DFT results

Sr2FeO3F (P4/nmm), +1% biaxial strain in the (001) plane | PBE (remark: doubtful) | density of states within about 0.4 eV of the Fermi level 0.256 states/eV per atom | spin polarisation near the Fermi level -59.80 % | energy relative to the unstrained cell 1.036 meV/atom
alpha-lithium aluminum oxide, -2.4% (0001) biaxial strain | PBE | lowest optical phonon at the zone centre (negative if imaginary) 255.0 cm⁻¹ | mean electronic relative permittivity 3.066
BaCaO6Ti2 (R3m, #160) | optB86b-vdW | hole mass (harmonic mean over directions) 1.229 m_e
bcc rubidium | PBEsol | density of states within about 0.2 eV of the Fermi level 0.892 states/eV per atom | mean Fermi velocity 7.309 10⁵ m/s
α-CsCl (Pm-3m), +0.5% biaxial strain in the (111) plane | PBE0@PBE | theoretical band gap 7.43 eV; vs lab value: unstrained CsCl (Pm-3m): band gap 8.3 eV
BaKNbO6Zr (F-43m, #216), using the KBaTiNbO6 cell parameters | HSE06 | theoretical smallest direct gap 3.900 eV
NiPdPt2Si4 (Pm, #6), -1.2% (100) biaxial strain | PBE | volume 14.3 Å³ per atom
NbRu4TaTi2 (P4/mmm, #123), +2.4% (001) biaxial strain | PBE | density of states within about 0.2 eV of the Fermi level 0.891 states/eV per atom | mean in-plane stress, positive in tension 5.080 GPa
NiPTi4 (P4/mcc, #124) | LDA | density of states within about 0.4 eV of the Fermi level 1.040 states/eV per atom
DyCeFe2Si2 (P4mm), -1% biaxial strain in the (001) plane | PBEsol | lattice constant a 3.956 Å | lattice constant c 6.491 Å | density 7.692 g/cm³ | mean distance to the nearest neighbour 2.480 Å | shortest distance from Si to its first shell of neighbours 2.288 Å | longest distance from Si to its first shell of neighbours 2.305 Å
scheelite-type INaO4 (I41/a, #88), -3% (001) biaxial strain | optB88-vdW | theoretical smallest direct gap 1.375 eV
GaAlSb2 (R3m) | LDA | volume 28.3 Å³ per atom
GeO6Si2 (C222, #21) | r2SCAN | lattice constant a 5.120 Å | lattice constant b 9.024 Å | lattice constant c 5.658 Å | density 2.856 g/cm³ | mean distance to the nearest neighbour 1.623 Å | shortest distance from Si to its first shell of neighbours 1.607 Å
Ni2Pt (I4/mmm, #139) | r2SCAN | magnetic moment 0.64 μB per atom
FFeO4Sr3 (I4/mcm, #140) | PBE+U | formation energy -2.92 eV per atom
MoS4V (P-3m1, #164), uniaxial strain ε = -0.5% along [1-100] | PBE+D3(BJ) | theoretical band gap 0.00 eV
C2N3Zr5 (C2/m, #12), +5.4% [010]/[100] shear strain | WC | theoretical band gap 0.00 eV
HO2Ta (P4/mmm, #123) | revPBE (remark: doubtful) | hole mass (harmonic mean over directions) 1.866 m_e
Al2O6SnSr (R3, #146) | MACE-MPA-0 (machine-learned potential) | elastic constant C44 60.58 GPa | Poisson's ratio (Hill average) 0.278 | longitudinal speed of sound in a polycrystal 6.994 km/s | transverse speed of sound in a polycrystal 3.881 km/s | elastic Debye temperature 576.5 K
PbReSe4 (P3m1, #156), 1.5 GPa | rev-vdW-DF2 | magnetic moment 0.10 μB per atom
Ga2LiNaSe4 (C2221, #20), uniaxial strain ε = +1.5% along [010] | PBEsol | volume 25.7 Å³ per atom
TiPd2Ag (Fm-3m) | PBEsol | density 10.03 g/cm³ | mean distance to the nearest neighbour 2.706 Å | lattice constant a 6.249 Å | mean distance from the Ag site to its 8 nearest neighbours 2.706 Å
Ge2TaTi (Pmm2, #25) | PBEsol | volume 16.1 Å³ per atom
ordered Sc0.5Al0.5N (P4/mmm, #123) | PBE | shear modulus (Hill average) 166.2 GPa | Young's modulus (Hill average) 395.8 GPa | elastic constant C11 462.1 GPa | elastic constant C12 50.82 GPa | elastic constant C13 130.7 GPa